First-principles data

At the optB86b-vdW level, Mg2NiAu4 (I4/mmm) shows a N(E) within ~0.2 eV of EF of 0.335 states/eV per atom.
At the optB88-vdW level, SnPtS2Te2 (P3m1) ((0001) in-plane biaxial strain of -1%) shows a N(E) within ~0.2 eV of EF of 0.265 states/eV per atom.
According to SOGGA, CoPd7 (Fm-3m) has a N(E) within ~0.2 eV of EF of 1.582 states/eV per atom, a degree of spin polarisation around EF of -48.17 % and a largest local magnetic moment (spin contribution) of 2.153 μ_B.
According to r2SCAN+D3(BJ), Ba2LiCu (P4/mmm) has a N(E) within ~0.2 eV of EF of 0.924 states/eV per atom.
At the r²SCAN level, NiGe (P4/nmm) ((110) in-plane biaxial strain of -3%) shows a N(E) within ~0.2 eV of EF of 0.302 states/eV per atom, a mean carrier speed at the Fermi energy of 5.887 10⁵ m/s, a ΔE vs. the undeformed cell of 29.89 meV/atom and an average in-plane stress (σxx + σyy)/2 (tensile > 0) of -13.23 GPa.
According to r2SCAN+rVV10, YZn2Ge (P4/mmm) ((001) in-plane biaxial strain of +0.8%) has a N(E) within ~0.2 eV of EF of 0.267 states/eV per atom and a mean carrier speed at the Fermi energy of 9.684 10⁵ m/s.
According to LDA, Sc3AgAl2 (P4/mmm) (remark: doubtful) has a N(E) within ~0.2 eV of EF of 0.661 states/eV per atom.
According to HSE06, HfRuRh2B (P4/mmm) has a N(E) within ~0.2 eV of EF of 0.446 states/eV per atom.